[LAK on r2SCAN geometries] amorphous phase of InGaZnO₄ (270 K/ps quench), O atom (bonded to 1 In and 2 Ga; 3.44 Å from the defect) at interstitial H (charge -1; as a hydroxyl; nearest metals Ga at 2.5 Å, Ga at 2.6 Å, Zn at 2.6 Å, In at 2.7 Å and Ga at 2.8 Å) (remark: such values missed their lab check; a learned potential made the glass; it may ionize in a larger cell; metals trap two of the electrons, and in HSE06 such forms are almost never as stable as charge +1; includes a lasting rearrangement of the glass): C_Q (e²qQ/h) of ¹⁷O = 4.16 MHz